Task: estimate the PBEsol result for anatase TiO2 with 1 La for Ti and 1 P for Ti in 16 formula units (lowest arrangement found, stress-free, space group P1, the ideal anatase cell's axes a ≤ b) (remark: not checked against measurements).
Answer: cell parameter a 3.728 Å, unit-cell edge length b 3.870 Å, c-axis lattice constant 9.843 Å, Vf.u. 35.50 Å^3 and maximum lattice angle deviation from 90° 0.1 degrees

Task: estimate the LDA result for AlN in the flat-layer P6_3/mmc-type hexagonal structure (planarity imposed), with Ga on 4.17% and Gd on 4.17% of cation sites (fully relaxed, single Al44Ga2Gd2N48 SQS) (remark: not checked against measurements).
Answer: unit-cell parameter a 3.310 Å and c-axis lattice parameter 4.181 Å

Task: estimate the LDA result for rutile TiO2 with 1 Ti replaced by Lu and 1 interstitial hydrogen in a supercell of 16 formula units (space group P1, lowest-energy configuration sampled, fully relaxed at zero pressure, a ≤ b in the parent rutile frame) (remark: not checked against measurements; the rutile cell can't hold a distortion that may lower it).
Answer: cell parameter a 4.530 Å, unit-cell edge length b 4.627 Å, c-axis lattice constant 2.950 Å, Vf.u. 30.92 Å^3 and maximum lattice angle deviation from 90° 0.7 degrees

Q: What does LDA give for layered hexagonal (held flat) GaN with Zn on 8.33% of the cation sites and Hf on 8.33% of the cation sites (clamped to the wurtzite phase's (0001) plane at 0% biaxial strain, one quasi-random Ga40Zn4Hf4N48 cell) (remark: not checked against measurements)?
A: The unit-cell parameter a is 3.193 Å and the c-axis lattice parameter is 4.967 Å.

Task: estimate the PBEsol result for Ca- and W-codoped o-HfO2 (Pca2₁), Ca at 6.25% and W at 6.25% of the cation sublattice (fully relaxed, single Hf28Ca2W2O64 SQS) (remark: not checked against measurements).
Answer: unit-cell parameter a 5.232 Å, cell parameter b 5.027 Å and c-axis lattice parameter 5.055 Å

Task: estimate the PBEsol result for cubic copper iodide [F-43m].
Answer: a-axis lattice constant 5.939 Å

Q: What does PBEsol give for polar orthorhombic (Pca21) Hf0.5Zr0.5O2 with S on 1.56% of the anion sites (stress-free, one quasi-random Hf16Zr16O63S cell) (remark: not checked against measurements)?
A: The unit-cell parameter a is 5.258 Å, the cell parameter b is 5.053 Å and the c-axis lattice parameter is 5.062 Å.

Task: estimate the r2SCAN result for wurtzite ZnO alloyed with Na and B at 16.7% and 16.7% of the cation sites, respectively (fully relaxed, single Zn32Na8B8O48 SQS) (remark: not checked against measurements).
Answer: unit-cell parameter a 3.209 Å and c-axis lattice parameter 5.142 Å

Task: estimate the r²SCAN+rVV10 result for Ca-Ge codoped zincblende AlN with 25% and 25% of the cations replaced, respectively (fully relaxed, single Al24Ca12Ge12N48 SQS) (remark: not checked against measurements).
Answer: unit-cell parameter a 4.593 Å

Task: estimate the PBEsol result for Ca-Ge codoped zincblende AlN with 16.7% and 16.7% of the cations replaced, respectively (fully relaxed, single Al32Ca8Ge8N48 SQS) (remark: not checked against measurements).
Answer: unit-cell parameter a 4.522 Å

Task: estimate the PBEsol result for layered hexagonal (held flat) Al0.67Sc0.33N with Si on 4.17% of the cation sites and C on 4.17% of the anion sites (stress-free, one quasi-random Al30Sc16Si2C2N46 cell) (remark: not checked against measurements).
Answer: unit-cell parameter a 3.425 Å and c-axis lattice parameter 4.298 Å

Task: estimate the r²SCAN+rVV10 result for h-BN-like GaN with 16.7% In substitution on the cation sublattice, layers constrained to be planar (wz (0001) in-plane lattice, ε∥ = -2%, 1 SQS, Ga40In8N48) (remark: not checked against measurements).
Answer: unit-cell parameter a 3.172 Å and c-axis lattice parameter 5.619 Å